Simulation summary

Crystal, Symmetry, Case, Method, Substitution energy [eV]
Zr-Mo-In compound Zr₄MoIn₃, P4/mmm, "tantalum replacing zirconium (13-fold site), 1 out of 16", r²SCAN+SOC, 0.4